| Crystal | Space group | Functional | Remark | Electron effective mass m* [mₑ] |
|---|---|---|---|---|
| AuRb2H5 | #107 | PBEsol | - | 1.10 |
| AlGa3Sb2As2 | #25 | TASK | - | 0.15 |
| calcium silicon nitride (CaSiN2) | #122 | LDA | - | 1.35 |
| BiSc2LiO6 | #146 | r²SCAN | - | 0.79 |
| Zn2CdBeSe4 | #8 | PBEsol | - | 0.12 |
| Sb4Se4BrCl3 | P3m1 | rVV10 | - | 0.28 |
| Na2RbCsS2 | #99 | r²SCAN | - | 0.30 |
| Sc2Si2Se7 | #12 | r²SCAN | - | 0.32 |
| SnSr2Te3Se | #40 | r²SCAN | - | 0.42 |
| AgCu2Gd3O6 | #12 | PBEsol | doubtful | 2.13 |
| MgCaS2 | #123 | r2SCAN+D4 | - | 0.35 |
| Zr2FeLiO6 | #146 | r2SCAN+rVV10 | doubtful | 4.08 |